Simulation summary

tetragonal LaFeGe3 (space group I4mm), (001)-plane biaxial strain: -1.5%
functional: r2SCAN meta-GGA
lowest optical phonon at the zone centre (negative if imaginary): 101.2 cm⁻¹

Ca2ZnPtN (space group P4/mmm)
functional: r2SCAN meta-GGA
lowest optical phonon at the zone centre (negative if imaginary): 24.91 cm⁻¹

trigonal RbCsHg2As2 (space group P-3m1)
functional: HSE06 hybrid DFT
lowest optical phonon at the zone centre (negative if imaginary): 29.06 cm⁻¹

orthorhombic RbAgNa2SeS (space group Imm2)
functional: MACE-MPA-0 (machine-learned potential)
lowest optical phonon at the zone centre (negative if imaginary): -78.51 cm⁻¹

tetragonal Rb2CdF4 (space group I4/mmm)
functional: vdW-DF2
lowest optical phonon at the zone centre (negative if imaginary): 42.87 cm⁻¹

In2Ga4NP4As (space group P1), -0.5% biaxial strain in the (100) plane
functional: HSE06 hybrid DFT
lowest optical phonon at the zone centre (negative if imaginary): 69.70 cm⁻¹

tetragonal YIn2GaN4 (space group P-42m)
functional: r2SCAN meta-GGA
lowest optical phonon at the zone centre (negative if imaginary): 121.7 cm⁻¹
mean electronic relative permittivity: 6.835
long-wavelength refractive index (mean over directions): 2.615

tetragonal K2Ca2BiAs (space group P4mm)
functional: SevenNet-0 (machine-learned potential)
lowest optical phonon at the zone centre (negative if imaginary): 43.47 cm⁻¹

YClBr2 (space group C2/m), +1.5% biaxial strain in the (001) plane
functional: PET-MAD-S 1.6+D3(BJ) (machine-learned potential)
lowest optical phonon at the zone centre (negative if imaginary): 40.84 cm⁻¹

half-Heusler YNiSb, (001)-plane biaxial strain: -1.2%
functional: DFT (PBEsol)
lowest optical phonon at the zone centre (negative if imaginary): 173.7 cm⁻¹

Cd2Zn3Se4Te (space group Imm2), on the lattice of Mg2Zn3Se4Te
functional: DFT (PBEsol)
lowest optical phonon at the zone centre (negative if imaginary): 29.75 cm⁻¹

hexagonal VIrRh (space group P6_3/mmc)
functional: SevenNet-0 (machine-learned potential)
lowest optical phonon at the zone centre (negative if imaginary): -27.12 cm⁻¹

tetragonal ScIrRhSi2 (space group I-4m2)
functional: r2SCAN meta-GGA
lowest optical phonon at the zone centre (negative if imaginary): 127.8 cm⁻¹

trigonal KLaGeF6 (space group P3)
functional: PET-MAD-S 1.6 (machine-learned potential)
lowest optical phonon at the zone centre (negative if imaginary): 47.34 cm⁻¹

MgLa3Y2 (space group P4/mmm)
functional: r2SCAN meta-GGA
remark: doubtful: it relaxed to a cell whose proportions differ from the given one's by over 8%
lowest optical phonon at the zone centre (negative if imaginary): 47.69 cm⁻¹

trigonal Hf2PtS4Se2 (space group P3m1)
functional: r2SCAN+D3(BJ)
lowest optical phonon at the zone centre (negative if imaginary): 19.76 cm⁻¹

rhombohedral LaGaO3 (space group R-3c), +3.6% uniaxial strain along [1-100]
functional: r2SCAN meta-GGA
lowest optical phonon at the zone centre (negative if imaginary): 36.83 cm⁻¹
mean electronic relative permittivity: 4.671
long-wavelength refractive index (mean over directions): 2.161

Cd5S4Te (space group R3m)
functional: r2SCAN meta-GGA
lowest optical phonon at the zone centre (negative if imaginary): 22.57 cm⁻¹

orthorhombic IrSbS (space group Pca2_1)
functional: DFT (PBEsol)
lowest optical phonon at the zone centre (negative if imaginary): 106.8 cm⁻¹
mean lattice thermal conductivity at 300 K: 25.34 W/(m K)
mean lattice thermal conductivity at 300 K with a single isotope of each element: 25.82 W/(m K)

CsCl-type CoFe, (110) in-plane biaxial strain of +2.4%, no out-of-plane cell relaxation
functional: MEAM (force field)
lowest optical phonon at the zone centre (negative if imaginary): 245.8 cm⁻¹

Sc4S (space group R-3m), at 2 GPa
functional: r2SCAN meta-GGA
lowest optical phonon at the zone centre (negative if imaginary): 84.22 cm⁻¹

B2AsN (space group P-4m2), +1.5% biaxial strain in the (001) plane
functional: GFN1-xTB (tight binding)
lowest optical phonon at the zone centre (negative if imaginary): 292.2 cm⁻¹

3C-carborundum (space group F-43m), (110)-plane biaxial strain: +1.5%
functional: DFT (PBEsol)
lowest optical phonon at the zone centre (negative if imaginary): 751.6 cm⁻¹

cubic stannic sulfide (space group Fd-3m), under uniaxial strain of -1.2% in the [001] direction
functional: DFT (PBEsol)
lowest optical phonon at the zone centre (negative if imaginary): 56.65 cm⁻¹